Simulation summary

Within r2SCAN meta-GGA, a neutral V_Ni center in TiNiSi (space group P-62m, #189) (pure-element reservoirs, 27-atom supercell) is found to have a defect formation energy of 2.59 eV.
Within HSE06 hybrid DFT, Cu5Sb (space group C2/m, #12) is found to have a calculated band gap of 0.00 eV.
Within r2SCAN meta-GGA, the (11-20) Y2NiAs2 surface (space group P6_3/mmc, #194) (d_slab = 8.1 Å) is found to have a CBM depth below vacuum of 3.53 eV.
Within DFT (PBEsol), In4AlP4Sb (space group Imm2, #44) is found to have a lowest zone-center optical phonon frequency (negative if imaginary) of 34.58 cm^-1.
A Ga_Pt center in Sr2TiPtO6 (space group I4/m, #87) (1 of 4 replaced) was studied in HSE06 hybrid DFT (remark: doubtful), where its net spin magnetic moment per cell equals 1 μB.
The (010) surface of MgHgZnS3 (space group Imm2) (8.0 Å film) was studied in DFT-LDA, where its calculated E_g^dir equals 1.478 eV.
The (11-20) surface of CdHgSSe (space group P3m1) (6.4 Å film) was studied in HSE06 hybrid DFT, where its calculated band gap equals 2.35 eV.
Within r²SCAN+SOC, Cd substituting for In in Mg2Y3In (space group P-3m1) (25% Cd) is found to have a N(E) within ~0.4 eV of E_F of 0.802 states/eV per atom.